We ran PBE on a neutral oxygen interstitial in rutile germanium(IV) oxide (48-atom cell, Ge-rich) (remark: doubtful: it includes the strain energy of another functional's geometry) and found that its ΔE_f is 6.9 eV.
We ran r2SCAN on a neutral Si vacancy in Ti3MoSi2C6 [C2] (36-atom cell, from the pure elements) and found that its ΔE_f is 3.4 eV.
When neutral titanium on the silicon site (site 2 of 6) in HfZrTi2Si8 [Cm, No. 8] (24-atom cell, from the pure elements) is calculated with r2SCAN, the ΔE_f is -0.3 eV.
When a neutral selenium vacancy in 2H-tungsten(IV) selenide [P6_3/mmc, No. 194] (24-atom cell, W-rich) is calculated with r²SCAN+rVV10, the ΔE_f is 2.4 eV.